ScRuIn (space group P$\bar{6}$2m, no. 189)
functional: PET-MAD-S 1.6 (machine-learned potential)
energy of formation: -0.40 eV/atom

BaNb$_7$O$_9$ (space group P4/mmm, no. 123), Bi replacing Nb (site 3 of 3), 1 in every 14 substituted
functional: HSE
substitution energy: 5.41 eV